Computed values

According to PBEsol, tetragonal GeNiPt5Si2 in I-4m2, No. 119 has a calculated band gap of 0.00 eV.